First-principles data

Crystal; Space group; Case; Functional; Result
orthorhombic silver metagermanate; P2_12_12_1, orthorhombic; -; r2SCAN; "mass per unit volume 6.50 g cm⁻³; decomposition energy (negative if stable) 15 meV atom⁻¹; atomization energy per atom 4.00 eV atom⁻¹"
Pb4CrSn11Te16; I4/mmm; (310) surface; r²SCAN+rVV10; surface energy 0.37 J/m^2